Computed values

ethylenediamine adsorbed on α-cristobalite SiO2(101) with 4.9 single silanols per nm², coverage 0.61 per nm², intact
functional: r²SCAN+rVV10
O-H(surf)···N hydrogen bond length (shortest, H···N): 1.63 Å
largest change in carbon-nitrogen bond length on adsorption: 0.021 Å
largest change in carbon-hydrogen bond length on adsorption: -0.013 Å
largest Δd(C-C) on adsorption: 0.011 Å